Calculated properties

Within r²SCAN, Cl on S's site in zinc-blende CdS (F-43m) is found to have a Bader charge on Cl for defect charge state q = +1 of -0.66 e.